{"compound": "orthorhombic La5Sb2As2", "space_group": "Cmce", "method": "r2SCAN+rVV10", "plasma frequency [eV]": 2.00, "rms Fermi velocity [×10⁵ m/s]": 2.29, "resistivity times mean free path [×10⁻¹⁶ Ω m²]": 30.3, "lowest plasma frequency [eV]": 1.80, "highest plasma frequency [eV]": 2.26, "resistivity times mean free path along best axis [×10⁻¹⁶ Ω m²]": 24.0}
{"compound": "monoclinic Sn2Ag2Ba", "space_group": "C2/m", "method": "r2SCAN", "plasma frequency [eV]": 5.16, "rms Fermi velocity [×10⁵ m/s]": 8.83, "resistivity times mean free path [×10⁻¹⁶ Ω m²]": 16.7, "lowest plasma frequency [eV]": 4.65, "highest plasma frequency [eV]": 6.04, "resistivity times mean free path along best axis [×10⁻¹⁶ Ω m²]": 13.4}
{"compound": "monoclinic Ni8YSi3", "space_group": "C2/c", "method": "r2SCAN", "plasma frequency [eV]": 2.21, "rms Fermi velocity [×10⁵ m/s]": 1.80, "resistivity times mean free path [×10⁻¹⁶ Ω m²]": 20.0, "lowest plasma frequency [eV]": 2.07, "highest plasma frequency [eV]": 2.36, "resistivity times mean free path along best axis [×10⁻¹⁶ Ω m²]": 17.6}
{"compound": "GaSbTe2", "space_group": "R-3m", "method": "r2SCAN+rVV10", "plasma frequency [eV]": 0.87, "rms Fermi velocity [×10⁵ m/s]": 5.83, "resistivity times mean free path [×10⁻¹⁶ Ω m²]": 450, "lowest plasma frequency [eV]": 0.70, "highest plasma frequency [eV]": 0.94, "resistivity times mean free path along best axis [×10⁻¹⁶ Ω m²]": 384}
{"compound": "tetragonal Fe4TiSi2", "space_group": "P42/mnm", "method": "r2SCAN", "plasma frequency [eV]": 3.04, "rms Fermi velocity [×10⁵ m/s]": 2.74, "resistivity times mean free path [×10⁻¹⁶ Ω m²]": 16.7, "lowest plasma frequency [eV]": 2.34, "highest plasma frequency [eV]": 4.09, "resistivity times mean free path along best axis [×10⁻¹⁶ Ω m²]": 9.59}
{"compound": "tetragonal Al4Cr", "space_group": "I4/m", "method": "r2SCAN", "plasma frequency [eV]": 3.95, "rms Fermi velocity [×10⁵ m/s]": 4.56, "resistivity times mean free path [×10⁻¹⁶ Ω m²]": 15.7, "lowest plasma frequency [eV]": 3.81, "highest plasma frequency [eV]": 4.21, "resistivity times mean free path along best axis [×10⁻¹⁶ Ω m²]": 14.3}
{"compound": "trigonal IrCo2La6", "space_group": "P-31m", "method": "r2SCAN+rVV10", "plasma frequency [eV]": 3.44, "rms Fermi velocity [×10⁵ m/s]": 4.27, "resistivity times mean free path [×10⁻¹⁶ Ω m²]": 18.9, "lowest plasma frequency [eV]": 3.29, "highest plasma frequency [eV]": 3.52, "resistivity times mean free path along best axis [×10⁻¹⁶ Ω m²]": 18.7}
{"compound": "trigonal In7Mg12La2", "space_group": "P-3", "method": "r2SCAN", "plasma frequency [eV]": 3.05, "rms Fermi velocity [×10⁵ m/s]": 4.79, "resistivity times mean free path [×10⁻¹⁶ Ω m²]": 26.7, "lowest plasma frequency [eV]": 2.48, "highest plasma frequency [eV]": 3.96, "resistivity times mean free path along best axis [×10⁻¹⁶ Ω m²]": 16.9}